Calculated properties

Cu2ZrMg [Fm-3m, #225]
functional: r²SCAN
CIELAB lightness L*: 73
CIE 1976 a* coordinate: -1
colour coordinate b*: 0.00
CIELAB chroma: 1

Y2CuAg3 [P4mm]
functional: r²SCAN
mean Bader atomic volume of yttrium: 15.6 Å^3
mean Bader atomic volume of copper: 20.1 Å^3
mean Bader atomic volume of silver: 23.6 Å^3

Ti4Fe6O15 [P-1, #2]
functional: r2SCAN+U
net magnetization: 0.64 Bohr magnetons per atom

FeMn2TaC [P4/mmm, #123]
functional: r²SCAN
interband imaginary permittivity ε″ at 0.5 eV: 18
interband imaginary permittivity ε″ at 0.75 eV: 17
interband imaginary permittivity ε″ at 1 eV: 21
interband imaginary permittivity ε″ at 1.25 eV: 19
interband imaginary permittivity ε″ at 1.5 eV: 22
interband imaginary permittivity ε″ at 2 eV: 27

RbGeSbBr6 [P312]
functional: r2SCAN+rVV10
closest Ge–Br contact distance: 2.81 angstrom
closest Sb–Br contact distance: 2.82 angstrom
closest Rb–Br contact distance: 3.36 angstrom

NiSrBaF6 [P-31c, #163]
functional: r2SCAN+U
EFG V_zz (F): 5.44 ×10²¹ V/m²
EFG asymmetry parameter η at the F site: 0.23

Pt2AuB [R3m]
functional: r²SCAN
⟨q_Bader⟩(Pt): -0.19 e
⟨q_Bader⟩(Au): -0.09 e
⟨q_Bader⟩(B): 0.47 e

PaPmSr2S6 [P2_1/c, #14]
functional: r2SCAN+rVV10
ΔH_f: -2.24 eV per atom